DFT results

r²SCAN gives In9Ag3Ni2Pd (P3m1, no. 156) a lattice parameter along the a axis of 4.612 Å and a lattice constant c of 16.58 Å.